Computed values

Compound & Symmetry & Case & Theory & Remark & Heat of formation [eV atom⁻¹] \\
\hline
Sc6Ni7Zn8Al8 & Fm-3m & - & DFT-PBE & - & -0.50 \\
InGaN2 & R-3m & - & DFT-PBEsol & - & 0.03 \\
SiSn & P3m1 & - & PET-MAD-S 1.6 (machine-learned potential) & - & 0.13 \\
Re2S2SeTe & P3m1 & - & DFT-PBE & doubtful: it includes the strain energy of another functional's geometry & -0.08 \\
ordered Hf0.25Zr0.75N & Cmmm & - & DFT-PBEsol & doubtful: it includes the strain energy of another functional's geometry & -1.96 \\
NdCo2PbSn & P4/nmm & - & DFT-PBE & - & -0.14 \\
CuAg2TeS3I & Cm & - & PET-MAD-S 1.6 (machine-learned potential) & - & -0.19 \\
Ge3Hf3N8 & P-6 & - & PET-OMat-S (machine-learned potential) & - & -0.75 \\
Pb3Sn3STe5 & Pmmm & - & vdW-DF-cx & doubtful: it includes the strain energy of another functional's geometry & -0.36 \\
SrGa2Al2 & C2/m & - & r²SCAN+rVV10 & doubtful: it includes the strain energy of another functional's geometry & -0.37 \\
ordered W0.5Mo0.5O3 & Cmmm & - & revTPSS & doubtful: it includes the strain energy of another functional's geometry & -1.83 \\
Hf3SnO8 & I-42m & - & MACE-MPA-0 (machine-learned potential) & - & -3.18 \\
BiRh2CrO6 & R3 & - & PBE+U & - & -1.48 \\
TiGe2O6 & C222 & - & DFT-PBEsol & - & -2.12 \\
HfZrTi2Si4 & Pm & - & DFT-PBEsol & - & -0.87 \\
Pb2FeNbO6 & Pmm2 & spins ferromagnetic & LAK & doubtful: it includes the strain energy of another functional's geometry & -2.03 \\
FeCoB2 & Pmn21 & - & RPBE & doubtful: it includes the strain energy of another functional's geometry & -0.30 \\
ReSSe & P-3m1 & - & DFT (LDA) & doubtful: it includes the strain energy of another functional's geometry & -0.31 \\
TiMo5N6 & C2/m & - & DFT-r2SCAN & doubtful: it includes the strain energy of another functional's geometry & -0.73 \\
Ge2ZrSiO6 & Amm2 & - & DFT-r2SCAN & - & -2.32 \\
RuCoSnAl & P4mm & - & DFT-PBE & - & -0.25 \\
RuFe2Pd & P4/mmm & - & DFT-PBE & not the ground state & 0.14 \\
TlCuZrS3 & Cmcm & - & DFT (LDA) & doubtful: it includes the strain energy of another functional's geometry & -1.09 \\
HfZr2RuN2 & Amm2 & - & DFT-PBEsol & - & -1.04 \\
NbP (niobium monophosphide) & P63/mmc & - & SevenNet-l3i5 (machine-learned potential) & - & -0.65 \\
LuCN & C2/m & - & DFT (LDA) & doubtful: it includes the strain energy of another functional's geometry & -0.68 \\
Pb4SSe2Te & Pm & - & MS2 & doubtful: it includes the strain energy of another functional's geometry & -0.46 \\
TiSn3S8 & R-3m & - & DFT-PBE & - & -0.56 \\
NaAsSeTe & P3m1 & - & DFT-PBE & - & -0.26 \\
Gd2AuAl6Si4 & R-3m & - & PBE+U & - & -0.39 \\
Pt3PdGeSi3 & Pm & - & DFT-PBE & - & -0.57 \\
ordered Sn0.25Ge0.75Se & Cm & - & DFT-r2SCAN & doubtful: it includes the strain energy of another functional's geometry & -0.21 \\